First-principles data

With DFT-PBEsol, we obtain for rhodium in Fm-3m, cubic (tensile loading in the [100] direction, uniaxial stress state) (remark: not checked against measurements; in r2SCAN an instability sets in before the peak) an engineering tensile strain at peak stress of 32.5 %.
Calculations on an O atom (bonded to 3 In at 2.05 to 2.10 Å) in In-Ga-O in the amorphous phase (In:Ga at. ratio 3:1) (no defects, quench #2) with DFT (r2SCAN) (remark: such values missed their lab check; a learned potential made the glass) yield a ¹⁷O quadrupolar coupling constant C_Q of 5.40 MHz and an EFG asymmetry parameter η of 0.33.
With LC-ωPBE-D3(BJ)/SMD//B3LYP-D4, we obtain for the wet-etch step in which aqueous F⁻ breaks the In-O bond of the In2O3 cluster model In(OH)F(H2O)-OIn(OH)2(H2O) (3 added explicit waters, c(etchant) = 1 mol/L, via initial addition of the new group to the metal) (remark: this method missed its lab check; the change with temperature is unreliable; rough, as its top isn't a saddle; the metal has fewer neighbors than in many solids, so may react far more easily than its film; the metal may hold too few waters; ωB97M-V's barriers on metals are below measured ones; forms with a further bridge, which can be much lower, were left out) a log10 of the Eyring rate constant per bond (s⁻¹) at 80 °C and 1 M etchant of 8.0.
With HSE06-D3(BJ)//r²SCAN+rVV10, we obtain for the reaction Zr* + PMe3(g) → Zr(PMe3)* at a top Zr atom (originally bonded to 6 F) on β-ZrF4(-111) (1.80 nm² cell) (remark: not checked against measurements; a state may be metastable) an energy change on ligand uptake of -1.26 eV.
With hybrid DFT (HSE06), we obtain for B_C–H_i in 4H-silicon carbide in P63mc, hexagonal (ground-state configuration in each charge state) (remark: the pair may not be bound; its two charges lie on unlike sites or axes; not checked against measurements) a (−2/0) defect level above the top of the valence band of 2.86 eV, a pressure coefficient of the (0/-2) charge transition level with respect to the valence band edge of 6 meV/GPa and a pressure derivative of the (0/-2) level depth below the conduction-band minimum of -4 meV/GPa.
With DFT-PBEsol, we obtain for perovskite BaTiO3 with 4 Sn for Ti in 8 formula units (one quasi-random cell, stress-free, space group Cc, pseudocubic axes a ≤ b ≤ c) (remark: not checked against measurements) an a-axis lattice constant of 4.054 Å, a cell length b of 4.060 Å, a c-axis length of 4.060 Å, a unit-cell volume per formula unit (V/Z) of 66.82 Å³, a mean octahedron–anion–octahedron bond angle of 176.3 degrees and a maximum deviation of the cell angles from 90° of 0.1 degrees.
Calculations on the hop of a single V impurity into an adjacent Nb vacancy in niobium in Im-3m, cubic (jump distance 2.86 Å, fractional displacement (0.5, 0.5, 0.5)) with DFT (r2SCAN) (remark: not checked against measurements; not relaxed in its magnetic state) yield an activation barrier for the jump of 0.82 eV.
With PBEsol ΔSCF on r²SCAN geometries, we obtain for an O atom (bonded to 2 Hf at 2.06 to 2.21 Å and 2 Zr at 2.22 to 2.66 Å; 2.1 Å from the defect's centre; 4.0 Å into the orthorhombic Hf0.5Zr0.5O2 from the electrode's outer plane that the polarization points away from) at an O vacancy (3.9 Å into the orthorhombic Hf0.5Zr0.5O2 from the electrode's outer plane that the polarization points away from) in a stack of orthorhombic Hf0.5Zr0.5O2 sandwiched between W(001) electrodes with 6.0 additional O atoms/nm² (remark: atoms' shifts narrowly missed their lab check; one small model of the interface; the stack has a lower, rebuilt form; includes a wider rearrangement of the stack) an O 1s binding energy shift with respect to the same atom without the defect of 0.43 eV, an initial-state O 1s binding energy shift relative to the same atom in the defect-free structure of 0.54 eV and a final-state contribution to the O 1s core-level shift relative to the same atom without the defect of -0.11 eV.
Calculations on interstitial F next to interstitial H in α-quartz SiO2 in P3221 (in its lowest form at each charge) with DD-r²SCAN (remark: not checked against measurements) yield a (0/+1) defect level above the top of the valence band of 1.71 eV, a pressure coefficient of the (+1/0) charge transition level with respect to the valence band edge of 144 meV/GPa and a pressure derivative of the (+1/0) level depth below the conduction-band minimum of -15 meV/GPa.
Calculations on LaPd2Al2 in P4/nmm (r2SCAN structure) with LAK + Boltzmann transport with a constant mean free path (remark: not checked against measurements) yield an orbital MR (B ⊥ I, Bλ = 100 T nm, three-axis average) of 2.9 %, an orbital MR (B ⊥ I, Bλ = 1000 T nm, three-axis average) of 71 %, a longitudinal orbital magnetoresistance Δρ/ρ at Bℓ = 100 T nm, averaged over three axes of 1.4 % and a longitudinal orbital magnetoresistance Δρ/ρ at Bℓ = 1000 T nm, averaged over three axes of 25 %.
Calculations on the aqueous cleavage of the Si-C bond of SiF-CH2 at a corner of the cage Si4(CH2)6, whose other corners bear H (a cluster model of SiC) by HF2⁻ (associative attack at 1 molar etchant, with 3 more water molecules included explicitly) with r²SCAN-D4/SMD//B3LYP-D4 (remark: this method missed its lab check; the change with temperature is unreliable) yield a log10 of the Eyring rate constant per bond (s⁻¹) at 80 °C and 1 M etchant of -10.7.
With ωB97M-V//ωB97X-D3(BJ), we obtain for the gas-phase silylation TiCpCl3 + SiH4 → Ti(SiH3)Cl3 + CpH (remark: not checked against measurements) an activation enthalpy ΔH‡ at 298 K for the singlet pathway from isolated reactants of 272.8 kJ/mol.
Calculations on cyclo[CCCHCHCH]* to CHCHCHCC* over Si-terminated CoSi2(111) with harmonic transition-state theory on RPBE//rev-vdW-DF2 yield a log10 of the forward rate constant in s⁻¹ at 200 °C of -2.6, a log10 of the forward rate constant in s⁻¹ at 300 °C of 0.2, a log10 of the forward rate constant in s⁻¹ at 400 °C of 2.2 and a common logarithm of the rate constant of the back reaction in s⁻¹ at 300 °C of 5.3.
Calculations on an ordered monolayer of the thiol C12H23F3S (R-SH → RS* + H*, R = 12,12,12-trifluorododecyl, H* on a surface anion) on unmodified WO3(001) in the monoclinic phase with r²SCAN+rVV10 on rev-vdW-DF2 geometries (remark: this kind of calculation missed its lab check; at one density or more, protons moved, so the layer isn't quite the equation's product) yield a molecular surface concentration (1.84 or 3.69, whichever has the lower energy per molecule) of 1.84 molecules/nm².
With rev-vdW-DF2, we obtain for cyclo[CH2CH2CHCHCH2CHCHCH]* + * → cyclo[CCH2CH2CHCHCHCH2CH]* + H* on IrAl(110) (Al/Ir-terminated) a dTS(C-H), breaking bond of 1.52 Å, an absolute value of the transition-state imaginary frequency, frozen slab of 870 cm-1, a total net Bader charge of the adsorbed species in the TS geometry of -0.77 e and a zero-point energy contribution to the forward activation barrier of -0.20 eV.
Calculations on a Zn atom (bonded to 5 O; 2.87 Å from the defect) at interstitial H (charge +1; as a hydroxyl; nearest metals Zn at 2.3 Å, Ga at 2.4 Å, Ga at 2.7 Å, Zn at 2.9 Å and Zn at 3.1 Å) in amorphous indium gallium zinc oxide with an atomic ratio of In:Ga:Zn = 1:1:2 with DFT (r2SCAN) (remark: such values missed their lab check; a learned potential made the glass; includes a lasting rearrangement of the glass) yield a ⁶⁷Zn NMR quadrupolar coupling parameter C_Q of 32.5 MHz and an EFG asymmetry parameter η of 0.11.
With LAK ΔSCF on r²SCAN geometries, we obtain for a Zn atom (neighbours O at 1.97, 1.99 and 2.07 Å; H at 1.63 Å; nearest metal Zn at 2.91 Å; 1.63 Å from the defect) at an O vacancy holding two H (charge +2; as one H on metal and a hydroxyl; the missing O was bonded to 2 In and 2 Zn; nearest metals Zn at 1.7 Å, Zn at 1.9 Å, In at 2.9 Å, In at 3.4 Å and Ga at 3.5 Å) in amorphous InGaZnO4 (cooled at 270 K/ps) (remark: not checked against measurements; a learned potential made the glass; includes a lasting rearrangement of the glass; without the cell's charged background, about 0.2 eV higher per unit of positive charge) a core-electron binding energy shift ΔCEBE of Zn 2p from the Zn mean in the defect-free film of 0.30 eV.
With r²SCAN+rVV10, we obtain for tetragonal (P42/nmc) Hf0.5Zr0.5O2 with Ti on 12.5% of the cation sites (clamped to the polar phase's (111) plane at 0% biaxial strain, in its own lowest orientation, one quasi-random Hf14Zr14Ti4O64 cell) (remark: the tetragonal cell is distorted, and is tetragonal only on average) a Ti effective coordination number of 4.8, an average bond length lav of Ti of 1.918 Å, a Hf effective coordination number of 6.2, an average bond length lav of Hf of 2.113 Å, a Zr effective coordination number of 6.5 and an average bond length lav of Zr of 2.141 Å.
Calculations on an adlayer of atomic O on Ru(10-11) (0.93 nm² cell) with rev-vdW-DF2 (remark: the surface itself rearranges; at best metastable in rev-vdW-DF2; a forced packing, past saturation; may be far too high, as forms that rebuild the surface were set aside) yield a φ (coverage 17.3 nm⁻²) of 6.84 eV and an average Bader charge per adsorbate at a coverage of 17.3 nm⁻² of -0.73 e.
Calculations on the gas-phase reaction Zn(NMe2)(OiPr) → Zn(OiPr) + NMe2 with PBE0-D3(BJ) (remark: not checked against measurements) yield a bond dissociation enthalpy at 298 K of 265.0 kJ/mol and an entropy change of the reaction at 298 K and 1 bar of 171 J/(mol K).
With DFT (r2SCAN), we obtain for Pt2Al3 in P-3m1, trigonal (cell and coordinates from the r²SCAN meta-GGA) a ballistic conductance per unit area across the (0001) plane of 0.320 ×10¹⁵ S/m², a ballistic conductance per unit area across the (10-10) plane of 0.483 ×10¹⁵ S/m², a ballistic conductance per unit area across the (11-20) plane of 0.485 ×10¹⁵ S/m² and a ballistic conductance per unit area across the (10-11) plane of 0.439 ×10¹⁵ S/m².
Calculations on the etch step Cl2(g) → Cl (on 1 O) + Cl (on 3 Y) (Cl2 breaking its Cl-Cl bond) on bixbyite-structured Y2O3 (111) surface without adsorbates (1.94 nm² surface cell) with r²SCAN+rVV10 yield a ΔZPE_rxn (separated reactants → product) of 0.03 eV.
Calculations on Ti(0001)-supported Ti4 cluster (energetically preferred flat adsorption geometry) with DFT-PBEsol (remark: the program warned about an electronic state; the slab's magnetism may be an artefact) yield a minimum Ti–Ti distance within the cluster of 2.64 Å, a shortest adsorbate–Ti(surface) distance of 2.55 Å, a ms of the cluster (Hirshfeld, net) of 0.0 Bohr magnetons and an adhesion energy of the cluster to the support, without cluster relaxation energy (positive = attractive) of 13.39 eV.
With PBEsol + Boltzmann transport with electron-phonon scattering, we obtain for InTaSe2 in P-6m2, hexagonal (remark: the same calculation in r2SCAN missed its lab check; the lattice has imaginary phonons at 295 K in one or more functionals; the phonons aren't converged) a phonon-limited electrical resistivity along a at 295 K of 66.0 μΩ-cm, an electrical resistivity due to phonon scattering at 295 K, current along c of 56.6 μΩ-cm, a phonon-limited ρ (295 K, from direction-averaged σ) of 62.5 μΩ-cm and an electron mean free path at 295 K, ρλ/ρph of 4.08 nm.